Calculated properties

Sc2ZnGa (P4/mmm), Pb replacing Ga, 1 in 8 by TM (remark: doubtful: it includes the strain energy of another functional's geometry) -> substitution energy 0.85 eV
HgZn2S2Se (P3m1), Au substituting for Hg, 1 in 4 by PET-OMat-S (machine-learned potential) -> substitution energy 0.82 eV